formula & case & functional & remark & result \\
\hline
pseudomorphic Al$_{0.25}$Ga$_{0.75}$N/GaN(0001) & Ga atom (bonded to 1 H at 1.67 Å and 3 N at 1.92 to 1.93 Å; bonded to the added H; 0.9 Å into the GaN from the interface at the Ga face (0001) of GaN) at an N vacancy with added H (charge 0; 0.9 Å into the GaN from the interface at the Ga face (0001) of GaN) in a stack & r²SCAN ΔSCF on HSE06 geometries & atoms' shifts narrowly missed their lab check; one small model of the interface; the alloy is an ordered stand-in & Ga 2p CLS vs. the mean BE in the defect-free GaN interior 0.36 eV \\
amorphous oxide of Ga and Zn in the atomic ratio 2:1 & Ga atom (with a share of the trapped electrons; neighbours O at 1.90, 1.95 and 1.95 Å; nearest metal Ga at 2.50 Å; 1.09 Å from the defect) at an O vacancy with one H 3.0 Å away (charge -1; as H on metal; the missing O was bonded to 2 Ga and 2 Zn; the metals nearest to the vacant site are Ga at 1.1 Å, Ga at 1.7 Å, Zn at 2.5 Å, Ga at 3.2 Å and Zn at 3.4 Å) & HSE06 ΔSCF on r²SCAN geometries & not checked against measurements; a learned potential made the glass; metals trap two of the electrons; includes a lasting rearrangement of the glass; without the cell's charged background, about 0.2 eV higher per unit of positive charge & gallium 2p core-level binding energy minus its mean value in the film without defects -0.39 eV \\
amorphous oxide of In and Ga in the atomic ratio 2:1 & Ga atom (with a share of the trapped electrons; neighbours O at 1.85, 1.87 and 1.89 Å; nearest metal In at 2.79 Å; 1.69 Å from the defect) at an O vacancy (charge 0; the missing O was bonded to 2 In and 1 Ga; nearest metals In at 1.6 Å, Ga at 1.7 Å, In at 2.6 Å, In at 3.3 Å and In at 3.6 Å) & HSE06 ΔSCF on r²SCAN geometries & not checked against measurements; a learned potential made the glass & gallium 2p core-level binding energy minus its mean value in the film without defects -0.62 eV \\
amorphous oxide of Ga and Zn in the atomic ratio 5:1 & Ga atom (with a share of the trapped electrons; neighbours O at 1.85, 1.90 and 1.94 Å; nearest metal Ga at 2.41 Å; 1.57 Å from the defect) at an O vacancy (charge 0; the missing O was bonded to 2 Ga and 1 Zn; nearest metals Ga at 1.4 Å, Ga at 1.6 Å, Zn at 2.3 Å, Ga at 2.8 Å and Ga at 3.2 Å) & LAK ΔSCF on r²SCAN geometries & not checked against measurements; a learned potential made the glass & gallium 2p core-level binding energy minus its mean value in the film without defects -0.47 eV \\